Computed values

- C14H16FN5O3 (space group P-1): r2SCAN+rVV10 energy separation between the two highest valence bands 0.03 eV
- La4N2Se2S (space group C2/m): DFT (r2SCAN) energy separation between the two highest valence bands 0.52 eV
- VF5 (space group Pnma): r2SCAN+rVV10 energy separation between the two highest valence bands 0.00 eV
- ZrH2Cl6 (space group C2/c): r2SCAN+rVV10 energy separation between the two highest valence bands 0.04 eV
- elpasolite-type K2NaGaF6 (space group Fm-3m): DFT (r2SCAN) energy separation between the two highest valence bands 0.00 eV
- Na2Ba6Nb2O9(PO4)2 (space group P-3m1): DFT (r2SCAN) energy separation between the two highest valence bands 0.02 eV
- Na4AgAt5 (space group R-3m): r2SCAN+rVV10 energy separation between the two highest valence bands 0.00 eV
- SrAgBeF5 (space group Cmcm): DFT (r2SCAN) energy separation between the two highest valence bands 0.35 eV